Computed values

- one adsorbed Cu atom at a B-type step (triangular microfacet) of Cu(111) with an alternating Cu–Ge step edge: r2SCAN+rVV10 (remark: the added element's arrangement is assumed) energy change for attachment to the step from the lower terrace, relative to the terrace site -0.585 eV
- a single Rh adatom at a close-packed step of Ta(110): RPBE energy change for attachment to the step from the lower terrace, relative to the terrace site -0.454 eV
- one adsorbed Rh atom at a B-type step (triangular microfacet) of Rh(111) with an alternating Rh–Si step edge: r2SCAN+rVV10 (remark: the slab's magnetism may be an artefact; the added element's arrangement is assumed) energy change for attachment to the step from the lower terrace, relative to the terrace site -1.144 eV
- a single Ag adatom at a B step (with a triangular microfacet) of Ag(111): RPBE energy change for attachment to the step from the lower terrace, relative to the terrace site -0.320 eV
- single ruthenium adatom at an A-type step, with its square microfacet, on Co(0001): RPBE energy change for attachment to the step from the lower terrace, relative to the terrace site -0.823 eV
- a single Mo adatom at a close-packed step, with Al in every second site of its edge, of Mo(110): r2SCAN+rVV10 (remark: the adatom is metastable, as it's lower once it enters or rearranges the surface; the slab's magnetism may be an artefact; the added element's arrangement is assumed) energy change for attachment to the step from the lower terrace, relative to the terrace site -0.657 eV
- homoepitaxial Ru adatom at the A step of Ru(0001) (square microfacet, In in every third edge site): RPBE (remark: the adatom is metastable, as it's lower once it enters or rearranges the surface; the added element's arrangement is assumed) energy change for attachment to the step from the lower terrace, relative to the terrace site -0.970 eV
- a single Ir adatom at an A step (with a square microfacet), with W in every second site of its edge, of Ir(111): r2SCAN+rVV10 (remark: the added element's arrangement is assumed) energy change for attachment to the step from the lower terrace, relative to the terrace site -1.951 eV
- lone Co adatom on stepped Pt(111) at the B step (triangular microfacet): RPBE energy change for attachment to the step from the lower terrace, relative to the terrace site -0.539 eV
- lone Mo adatom on stepped Al(111) at the B step (triangular microfacet): PBEsol (remark: the adatom is metastable, as it's lower once it enters or rearranges the surface; functionals disagree on its spin) energy change for attachment to the step from the lower terrace, relative to the terrace site -1.570 eV
- one adsorbed Ni atom at a B-type step (triangular, {111}-like step face) on Ni(111): RPBE energy change for attachment to the step from the lower terrace, relative to the terrace site -0.656 eV